Computed values

- P-4m2 Si3Ge doped with 1.5×10²¹ cm⁻³ Sn (4.17% of the Si sites), ordered alloy, periodic array of neutral dopants, site beside 2 Si and 2 Ge, at the undoped r2SCAN lattice, site symmetry mm2, no spin-orbit coupling: LAK on r2SCAN geometries (remark: not checked against measurements; another form is close in energy, and other methods may prefer it) energy of the conduction valley at 0.33 of the way from Γ to Z relative to the band edge (undoped host) 0.156 eV, change on doping in the energy of the conduction valley at 0.33 of the way from Γ to Z relative to the band edge 0.009 eV
- P-4m2 Si3Ge with 3.8×10²⁰ Sn atoms/cm³ occupying 3.12% of the Ge positions, ordered alloy, periodic array of neutral dopants, at the undoped r2SCAN lattice, no spin-orbit coupling: LAK on r2SCAN geometries (remark: not checked against measurements) energy of the conduction valley at 0.33 of the way from Γ to Z relative to the band edge (undoped host) 0.156 eV, change on doping in the energy of the conduction valley at 0.33 of the way from Γ to Z relative to the band edge 0.004 eV
- P-4m2 Si3Ge with 2.08% of the Si atoms replaced by P (7.5×10²⁰ cm⁻³), ordered alloy, periodic array of neutral dopants, site beside 4 Si, at the undoped r2SCAN lattice, site symmetry -42m, no spin-orbit coupling: r²SCAN (remark: not checked against measurements; another form is close in energy, and other methods may prefer it) energy of the conduction valley at 0.33 of the way from Γ to Z relative to the band edge (undoped host) 0.189 eV, change on doping in the energy of the conduction valley at 0.33 of the way from Γ to Z relative to the band edge -0.032 eV
- Si3Ge (P-4m2) with Te on 2.08% of the Ge sites (2.5×10²⁰ cm⁻³), ordered alloy, periodic array of neutral dopants, at the undoped r2SCAN lattice, no spin-orbit coupling: TASK on r2SCAN geometries (remark: not checked against measurements; its carriers are neither clearly free nor bound) energy of the conduction valley at 0.33 of the way from Γ to Z relative to the band edge (undoped host) 0.254 eV
- Si3Ge (P-4m2) with Sn on 12.5% of the Ge sites (1.5×10²¹ cm⁻³), ordered alloy, periodic array of neutral dopants, at the undoped r2SCAN lattice, no spin-orbit coupling: r²SCAN (remark: not checked against measurements) energy of the conduction valley at 0.33 of the way from Γ to Z relative to the band edge (undoped host) 0.189 eV, change on doping in the energy of the conduction valley at 0.33 of the way from Γ to Z relative to the band edge 0.021 eV
- P-4m2 Si3Ge with 3.8×10²⁰ Al atoms/cm³ occupying 3.12% of the Ge positions, ordered alloy, periodic array of neutral dopants, at the undoped r2SCAN lattice, no spin-orbit coupling: TASK on r2SCAN geometries (remark: not checked against measurements) energy of the conduction valley at 0.33 of the way from Γ to Z relative to the band edge (undoped host) 0.254 eV, change on doping in the energy of the conduction valley at 0.33 of the way from Γ to Z relative to the band edge -0.012 eV
- P-4m2 Si3Ge with 2.5×10²⁰ B atoms/cm³ occupying 0.694% of the Si positions, ordered alloy, periodic array of neutral dopants, site beside 4 Si, at the undoped r2SCAN lattice, site symmetry -42m, no spin-orbit coupling: TASK on r2SCAN geometries (remark: not checked against measurements; another form is close in energy, and other methods may prefer it) energy of the conduction valley at 0.33 of the way from Γ to Z relative to the band edge (undoped host) 0.254 eV, change on doping in the energy of the conduction valley at 0.33 of the way from Γ to Z relative to the band edge 0.012 eV
- P-4m2 Si3Ge with 1.9×10²⁰ Sn atoms/cm³ occupying 1.56% of the Ge positions, ordered alloy, periodic array of neutral dopants, at the undoped r2SCAN lattice, no spin-orbit coupling: r²SCAN (remark: not checked against measurements) energy of the conduction valley at 0.33 of the way from Γ to Z relative to the band edge (undoped host) 0.189 eV, change on doping in the energy of the conduction valley at 0.33 of the way from Γ to Z relative to the band edge 0.002 eV
- P-4m2 Si3Ge doped with 1.5×10²¹ cm⁻³ N (4.17% of the Si sites), ordered alloy, periodic array of neutral dopants, site beside 4 Si, at the undoped r2SCAN lattice, site symmetry m, no spin-orbit coupling: HSE06 on r2SCAN geometries (remark: not checked against measurements; another form is close in energy, and other methods may prefer it) energy of the conduction valley at 0.33 of the way from Γ to Z relative to the band edge (undoped host) 0.180 eV, change on doping in the energy of the conduction valley at 0.33 of the way from Γ to Z relative to the band edge -0.015 eV
- Si3Ge (P-4m2) with As on 4.17% of the Si sites (1.5×10²¹ cm⁻³), ordered alloy, periodic array of neutral dopants, site beside 2 Si and 2 Ge, at the undoped r2SCAN lattice, site symmetry mm2, no spin-orbit coupling: LAK on r2SCAN geometries (remark: not checked against measurements; another form is close in energy, and other methods may prefer it) energy of the conduction valley at 0.33 of the way from Γ to Z relative to the band edge (undoped host) 0.156 eV, change on doping in the energy of the conduction valley at 0.33 of the way from Γ to Z relative to the band edge -0.042 eV
- P-4m2 Si3Ge with 3.8×10²⁰ C atoms/cm³ occupying 3.12% of the Ge positions, ordered alloy, periodic array of neutral dopants, at the undoped r2SCAN lattice, no spin-orbit coupling: r²SCAN (remark: not checked against measurements) energy of the conduction valley at 0.33 of the way from Γ to Z relative to the band edge (undoped host) 0.189 eV, change on doping in the energy of the conduction valley at 0.33 of the way from Γ to Z relative to the band edge 0.003 eV
- P-4m2 Si3Ge with 7.5×10²⁰ N atoms/cm³ occupying 2.08% of the Si positions, ordered alloy, periodic array of neutral dopants, site beside 4 Si, at the undoped r2SCAN lattice, site symmetry m, no spin-orbit coupling: LAK on r2SCAN geometries (remark: not checked against measurements) energy of the conduction valley at 0.33 of the way from Γ to Z relative to the band edge (undoped host) 0.156 eV
- P-4m2 Si3Ge with 7.5×10²⁰ Te atoms/cm³ occupying 2.08% of the Si positions, ordered alloy, periodic array of neutral dopants, site beside 2 Si and 2 Ge, at the undoped r2SCAN lattice, site symmetry mm2, no spin-orbit coupling: HSE06 on r2SCAN geometries (remark: not checked against measurements; another form is close in energy, and other methods may prefer it) energy of the conduction valley at 0.33 of the way from Γ to Z relative to the band edge (undoped host) 0.179 eV, change on doping in the energy of the conduction valley at 0.33 of the way from Γ to Z relative to the band edge -0.103 eV
- P-4m2 Si3Ge doped with 1.5×10²¹ cm⁻³ N (12.5% of the Ge sites), ordered alloy, periodic array of neutral dopants, at the undoped r2SCAN lattice, site symmetry m, no spin-orbit coupling: TASK on r2SCAN geometries (remark: not checked against measurements; another form is close in energy, and other methods may prefer it) energy of the conduction valley at 0.33 of the way from Γ to Z relative to the band edge (undoped host) 0.254 eV
- Si3Ge (P-4m2) with Sn on 6.25% of the Ge sites (7.5×10²⁰ cm⁻³), ordered alloy, periodic array of neutral dopants, at the undoped r2SCAN lattice, no spin-orbit coupling: LAK on r2SCAN geometries (remark: not checked against measurements) energy of the conduction valley at 0.33 of the way from Γ to Z relative to the band edge (undoped host) 0.156 eV, change on doping in the energy of the conduction valley at 0.33 of the way from Γ to Z relative to the band edge 0.004 eV
- P-4m2 Si3Ge with 7.5×10²⁰ B atoms/cm³ occupying 6.25% of the Ge positions, ordered alloy, periodic array of neutral dopants, at the undoped r2SCAN lattice, no spin-orbit coupling: r²SCAN (remark: not checked against measurements) energy of the conduction valley at 0.33 of the way from Γ to Z relative to the band edge (undoped host) 0.189 eV, change on doping in the energy of the conduction valley at 0.33 of the way from Γ to Z relative to the band edge -0.024 eV